{"formula": "tetragonal Nb6NiCu", "sg": "No. 139", "case": "neutral v_{Ni} center, 32-atom supercell, referenced to the pure elements", "xc": "r2SCAN meta-GGA", "E_form [eV]": 2.1}
{"formula": "cubic HfIrSn(110) surface", "sg": "No. 216", "case": "film 4.5 angstroms in thickness", "xc": "r²SCAN+SOC", "remark": "doubtful: it includes the strain energy of another functional's geometry", "surface energy [J/m²]": 1.7}
{"formula": "cubic WNiAl2", "sg": "No. 225", "xc": "SCAN+rVV10", "D(E) averaged from about 0.4 eV below to about 0.4 eV above E_F [states/eV per atom]": 0.767}
{"formula": "hexagonal CoNi7", "sg": "No. 187", "case": "neutral B_{i} center, Ni-rich case, periodic cell with 24 atoms", "xc": "optPBE-vdW", "remark": "doubtful: it includes the strain energy of another functional's geometry", "E_form [eV]": 0.9}
{"formula": "monoclinic Co2Pd3Ni4(110) surface", "sg": "No. 12", "case": "film 10.2 angstroms in thickness", "xc": "HSE12", "remark": "doubtful: it includes the strain energy of another functional's geometry", "surface energy [J/m²]": 1.3}
{"formula": "tetragonal BaMgCu(100) surface", "sg": "No. 129", "case": "film 6.5 angstroms in thickness", "xc": "r2SCAN meta-GGA", "surface energy [J/m²]": 0.7}
{"formula": "YAgSe2", "sg": "P-421m", "case": "(100) surface, 13.2 Å film", "xc": "r2SCAN meta-GGA", "E_vac − E_CBM [eV]": 4.4}
{"formula": "monoclinic Pd8Si2P(110) surface", "sg": "No. 12", "case": "film 7.7 angstroms in thickness", "xc": "PET-OMat-S (machine-learned potential)", "surface energy [J/m²]": 1.3}
{"formula": "tetragonal Pt2CuIn(100) surface", "sg": "No. 139", "case": "film 6.0 angstroms in thickness", "xc": "HSE06 hybrid DFT", "D(E) averaged from about 0.2 eV below to about 0.2 eV above E_F [states/eV per atom]": 0.206}
{"formula": "rhombohedral Ba2Mg3Al", "sg": "No. 166", "case": "neutral Mg_{i} center, calculated in a cell of 24 atoms", "xc": "HSE06 hybrid DFT", "D(E) averaged from about 0.4 eV below to about 0.4 eV above E_F [states/eV per atom]": 0.562}
{"formula": "monoclinic PbMn2Br6", "sg": "No. 12", "case": "freestanding sheet, 1L nanosheet", "xc": "r²SCAN+rVV10", "remark": "doubtful", "directionally averaged hole effective mass (harmonic mean) [m_0]": 0.878}
{"formula": "orthorhombic Nb2RhAu2", "sg": "No. 71", "case": "neutral Nb_{Au} center, calculated in a cell of 35 atoms", "xc": "r2SCAN meta-GGA", "D(E) averaged from about 0.4 eV below to about 0.4 eV above E_F [states/eV per atom]": 0.684}
{"formula": "Mg2Sc2Co", "sg": "I4/mmm", "case": "(101) surface, 12.3 Å film", "xc": "DFT (PBEsol)", "electron work function [eV]": 3.1}
{"formula": "Ca4PbTe5", "sg": "I4/mmm", "case": "(001) surface, 15.8 Å film", "xc": "HSE06 hybrid DFT", "computed energy band gap [eV]": 1.7}
{"formula": "rhombohedral GaAl5Sb6", "sg": "No. 146", "case": "neutral Sb_{Al} center (site 2 of 3), 48-atom supercell, referenced to the pure elements", "xc": "r²SCAN+D3(BJ)+SOC", "remark": "doubtful: it includes the strain energy of another functional's geometry", "E_form [eV]": 1.9}
{"formula": "hexagonal YSi2", "sg": "No. 191", "case": "Na_{Si} center, Na doping level: 4.17%", "xc": "HSE03", "D(E) averaged from about 0.4 eV below to about 0.4 eV above E_F [states/eV per atom]": 0.419}